Be4HgS5 (I-4)
functional: SevenNet-0 (machine-learned potential)
VRH shear modulus G: 38.05 GPa
polycrystalline Young's modulus (Hill): 97.31 GPa
stiffness matrix element C11: 116.7 GPa
stiffness matrix element C12: 47.04 GPa
stiffness matrix element C13: 55.21 GPa
stiffness matrix element C33: 111.4 GPa

ZnMn5 (Cmmm)
functional: PET-OMat-S (machine-learned potential)
VRH shear modulus G: 51.58 GPa
polycrystalline Young's modulus (Hill): 122.9 GPa
Poisson's ratio from the Hill-averaged bulk and shear moduli: 0.191
longitudinal sound velocity v_l (polycrystalline): 4.126 km s⁻¹
transverse elastic wave velocity in the polycrystal: 2.549 km s⁻¹
Θ_D (elastic): 367.1 K

Sr2GeO4 (I4/mmm)
functional: r²SCAN
VRH shear modulus G: 80.37 GPa
polycrystalline Young's modulus (Hill): 200.6 GPa
Poisson's ratio from the Hill-averaged bulk and shear moduli: 0.248
longitudinal sound velocity v_l (polycrystalline): 6.503 km s⁻¹
transverse elastic wave velocity in the polycrystal: 3.764 km s⁻¹
Θ_D (elastic): 528.4 K

Mo5Ta2 (C2/m)
functional: EAM (force field)
VRH shear modulus G: 104.3 GPa
polycrystalline Young's modulus (Hill): 273.6 GPa
Poisson's ratio from the Hill-averaged bulk and shear moduli: 0.311
longitudinal sound velocity v_l (polycrystalline): 5.557 km s⁻¹
transverse elastic wave velocity in the polycrystal: 2.909 km s⁻¹
Θ_D (elastic): 382.9 K

SnSr3S (Pm-3m)
functional: optB86b-vdW
VRH shear modulus G: 23.95 GPa
polycrystalline Young's modulus (Hill): 58.38 GPa
stiffness matrix element C11: 90.34 GPa
stiffness matrix element C12: 6.78 GPa
stiffness matrix element C44: 16.20 GPa
Poisson's ratio from the Hill-averaged bulk and shear moduli: 0.219

CdZn2Bi2 (P-3m1)
functional: PET-OMAD-S (machine-learned potential)
VRH shear modulus G: 11.66 GPa
polycrystalline Young's modulus (Hill): 32.37 GPa
stiffness matrix element C11: 63.66 GPa
stiffness matrix element C12: 43.68 GPa
stiffness matrix element C13: 38.69 GPa
stiffness matrix element C33: 63.16 GPa

Bi2Zr3As (Cmcm)
functional: PET-OMAD-S (machine-learned potential)
VRH shear modulus G: 56.80 GPa
polycrystalline Young's modulus (Hill): 143.4 GPa
Poisson's ratio from the Hill-averaged bulk and shear moduli: 0.263
longitudinal sound velocity v_l (polycrystalline): 4.330 km s⁻¹
transverse elastic wave velocity in the polycrystal: 2.457 km s⁻¹
Θ_D (elastic): 287.9 K

VMo2NbO8 (P2/m)
functional: PET-MAD-S 1.6 (machine-learned potential)
VRH shear modulus G: 114.3 GPa
polycrystalline Young's modulus (Hill): 294.8 GPa
Poisson's ratio from the Hill-averaged bulk and shear moduli: 0.290
longitudinal sound velocity v_l (polycrystalline): 8.070 km s⁻¹
transverse elastic wave velocity in the polycrystal: 4.389 km s⁻¹
Θ_D (elastic): 659.2 K

Zr3Ta3In2 (I4mm)
functional: MACE-MPA-0 (machine-learned potential)
VRH shear modulus G: 42.11 GPa
polycrystalline Young's modulus (Hill): 111.9 GPa
stiffness matrix element C11: 182.6 GPa
stiffness matrix element C12: 66.77 GPa
stiffness matrix element C13: 87.05 GPa
stiffness matrix element C33: 135.0 GPa

AlZn4Au5 (P4/mmm)
functional: PET-OMAD-S (machine-learned potential)
VRH shear modulus G: 17.48 GPa
polycrystalline Young's modulus (Hill): 50.14 GPa
stiffness matrix element C11: 130.5 GPa
stiffness matrix element C12: 125.2 GPa
stiffness matrix element C13: 125.2 GPa
stiffness matrix element C33: 133.0 GPa

C6H5FN2 (P-1)
functional: r²SCAN+D3(BJ)
VRH shear modulus G: 5.41 GPa
polycrystalline Young's modulus (Hill): 14.16 GPa
Poisson's ratio from the Hill-averaged bulk and shear moduli: 0.310

FeRuNaP2 (C2)
functional: PET-OMat-S (machine-learned potential)
VRH shear modulus G: 67.24 GPa
polycrystalline Young's modulus (Hill): 163.6 GPa
largest normal-mode wavenumber at the simulation cell's Brillouin-zone center: 412.9 1/cm
relative energy vs. I-4m2 ordering: -17.62 meV atom⁻¹
Poisson's ratio from the Hill-averaged bulk and shear moduli: 0.217
longitudinal sound velocity v_l (polycrystalline): 5.839 km s⁻¹

Co2IrLu3 (P-3m1)
functional: SevenNet-0 (machine-learned potential)
VRH shear modulus G: 36.31 GPa
polycrystalline Young's modulus (Hill): 99.18 GPa
stiffness matrix element C11: 167.6 GPa
stiffness matrix element C12: 98.42 GPa
stiffness matrix element C13: 100.8 GPa
stiffness matrix element C33: 171.3 GPa

Zn3Pb2Mg2S7 (Cm)
functional: MACE-MPA-0 (machine-learned potential)
VRH shear modulus G: 7.42 GPa
polycrystalline Young's modulus (Hill): 21.01 GPa
Poisson's ratio from the Hill-averaged bulk and shear moduli: 0.416
longitudinal sound velocity v_l (polycrystalline): 3.476 km s⁻¹
transverse elastic wave velocity in the polycrystal: 1.320 km s⁻¹
Θ_D (elastic): 153.3 K

Pd2Pt7 (P-62m)
functional: PET-OMat-S (machine-learned potential)
VRH shear modulus G: 22.93 GPa
polycrystalline Young's modulus (Hill): 66.47 GPa
stiffness matrix element C11: 270.3 GPa
stiffness matrix element C12: 224.4 GPa
stiffness matrix element C13: 151.4 GPa
stiffness matrix element C33: 371.6 GPa

Ga5FeZr (P4/mmm)
functional: PET-OMat-S (machine-learned potential)
VRH shear modulus G: 62.49 GPa
polycrystalline Young's modulus (Hill): 155.9 GPa
stiffness matrix element C11: 193.1 GPa
stiffness matrix element C12: 47.13 GPa
stiffness matrix element C13: 62.01 GPa
stiffness matrix element C33: 200.5 GPa